Simulation summary

scalar-relativistic r²SCAN predicts that the Ni + Sn system (two neutral atoms in free space) (lowest electronic state found, positive if the Sn end is positive) has a dipole moment (1.3 Å apart) of -0.57 D, a dipole moment (1.4 Å apart) of 0.50 D, a dipole moment (1.5 Å apart) of 0.24 D, a dipole moment (1.6 Å apart) of -0.03 D, a dipole moment (1.8 Å apart) of -0.32 D and a dipole moment (2 Å apart) of -0.40 D.
scalar-relativistic r²SCAN gives the Fe + Te system (two neutral atoms in free space) (lowest electronic state found, positive if the Te end is positive) a dipole moment (2.2 Å apart) of -4.09 D.